Computed values

r²SCAN+D4 gives Bi3O4Br (P4/mmm) a lowest zone-center optical phonon frequency (negative if imaginary) of 56.31 1/cm, an average high-frequency dielectric constant of 6.014, a static refractive index n(0) averaged over directions of 2.452 and a birefringence Δn (n_e − n_o) of -0.168.
DFT (r2SCAN) gives MnAu2 (I4/mmm) a lowest zone-center optical phonon frequency (negative if imaginary) of 100.8 1/cm.
DFT-PBEsol gives NbPt3 (Pm-3m) a lowest zone-center optical phonon frequency (negative if imaginary) of 106.6 1/cm.
PET-MAD-S 1.6+D3(BJ) (machine-learned potential) gives AlClBr2 (P1) a lowest zone-center optical phonon frequency (negative if imaginary) of 78.22 1/cm.
hybrid DFT (HSE06) predicts that 211 MAX phase Ta2AlC ((10-10) biaxial strain, ε = +1.2%) has a lowest zone-center optical phonon frequency (negative if imaginary) of 63.12 1/cm.
DFT-PBEsol gives calcium hexafluorozirconate (R-3) a lowest zone-center optical phonon frequency (negative if imaginary) of 31.38 1/cm, an average high-frequency dielectric constant of 1.989, a static refractive index n(0) averaged over directions of 1.410 and a birefringence Δn (n_e − n_o) of 0.000.
hybrid DFT (HSE06) gives Sr2CAs2ClBr (Cm) (-1.5% uniaxial strain parallel to [010]) a lowest zone-center optical phonon frequency (negative if imaginary) of 36.96 1/cm.
r²SCAN+rVV10 predicts that ZrWS2Te2 (P3m1) (4 GPa) has a lowest zone-center optical phonon frequency (negative if imaginary) of 31.03 1/cm.
DFT-PBEsol predicts that K2HgTe (Fm-3m) has a lowest zone-center optical phonon frequency (negative if imaginary) of 38.88 1/cm, an average high-frequency dielectric constant of 7.015, a static refractive index n(0) averaged over directions of 2.649 and a birefringence Δn (n_e − n_o) of 0.000.
PET-MAD-S 1.6 (machine-learned potential) gives InGaMgO4 (R3m) a lowest zone-center optical phonon frequency (negative if imaginary) of 103.7 1/cm.
DFT (r2SCAN) predicts that Ga2AlAs3 (P31m) has a lowest zone-center optical phonon frequency (negative if imaginary) of 65.44 1/cm, a mean phonon thermal conductivity κ_ph at a temperature of 300 K of 32.89 W m⁻¹ K⁻¹, a lattice thermal conductivity perpendicular to the c axis at room temperature of 33.39 W m⁻¹ K⁻¹, a phonon thermal conductivity along the c-axis at room temperature of 31.87 W m⁻¹ K⁻¹ and a lattice thermal conductivity (κ_xx + κ_yy + κ_zz)/3 at room temperature with one isotope per element of 33.43 W m⁻¹ K⁻¹.
HSE06+D3(BJ) predicts that Ge3S5Se (Cm) has a lowest zone-center optical phonon frequency (negative if imaginary) of 74.83 1/cm.